Computed values

ωB97X-D3(BJ) predicts that gaseous MoO2((CH3)3CNH)I has a dipole moment of 4.96 D. rev-vdW-DF2 predicts that gaseous Ru(C17H29)(C13H19) (C17H29 has SMILES CC(C)(C)c1cc(C(C)(C)C)[c-](C(C)(C)C)c1, C13H19 has SMILES C=C(C)[CH-]C1=CCC2CC1C2(C)C) (from the crystal with space group P212121, 4 formula units per primitive cell, hypothetical packing copied from the Fe analogue) has a dipole moment of 1.14 D and a mean Ru-C bond length of 2.218 Å. ωB97X-D3(BJ) gives gaseous Pt(CH3)CpCl2 a dipole moment of 7.48 D. ωB97M-V without VV10//ωB97X-D3(BJ) gives gaseous MoO2Cl2(thf) (name: dichlorodioxo(tetrahydrofuran)molybdenum) a dipole moment of 5.46 D. ωB97X-D3(BJ) gives gaseous Zr(NH2)2F2 a dipole moment of 2.76 D. rev-vdW-DF2 gives gaseous Cr(C13H19)2 (C13H19 has SMILES C=C(C)[CH-]C1=CCC2CC1C2(C)C) (of the crystal in space group P212121, Z = 8 (primitive cell)) a dipole moment of 0.56 D and a mean Cr-C bond length of 2.186 Å. rev-vdW-DF2 predicts that gaseous Ru(C9H5F3N3)2(CO)2 (C9H5F3N3 has SMILES FC(F)(F)c1cc(-c2ccccn2)[n-]n1) (from the crystal with space group Pbca, 8 formula units per primitive cell) has a dipole moment of 10.30 D, a mean Ru-C bond length of 1.877 Å and a mean Ru-N bond length of 2.098 Å. ωB97X-D3(BJ) gives gaseous IrH2(SiHCl2)(PF3)3 a dipole moment of 3.45 D.